Simulation summary

CaTe3O8 (space group C2/c), at 600 K
functional: r2SCAN
lattice thermal conductivity κL in the a direction: 2.2 W m⁻¹ K⁻¹
κph ∥ b: 1.5 W m⁻¹ K⁻¹
lattice thermal conductivity κl in the c direction: 2.9 W m⁻¹ K⁻¹